1. ordered HgSe₀.₇₅S₀.₂₅ [P-43m]: revPBE (remark: doubtful: it includes the strain energy of another functional's geometry) HgSe–HgS mixing energy (F-43m endmembers as reference) 3.768 meV/atom